- heavily Bi-doped 4H-SiC (P6_3mc) with 2.78% substitution on the C sublattice (1.3×10²¹ cm⁻³), periodic array of neutral dopants, site beside 4 Si (hexagonal), at the undoped r2SCAN lattice, site symmetry 3m, no spin-orbit coupling: DFT-r2SCAN (remark: not checked against measurements; another form is close in energy, and other methods may prefer it; the valence band edge is ill-defined) computed mean energy of the lowest minority-spin impurity band in the gap (above the valence band edge) 0.25 eV, computed bottom of the lowest minority-spin impurity band in the gap (above the valence band edge) 0.01 eV, computed top of the lowest minority-spin impurity band in the gap (above the valence band edge) 0.94 eV, degree of occupation of the lowest minority-spin impurity band in the forbidden gap 100 %, share on Bi of the lowest minority-spin impurity band in the gap 28 %, fraction of the lowest minority-spin in-gap impurity band localized on the neighbors of Bi 14 %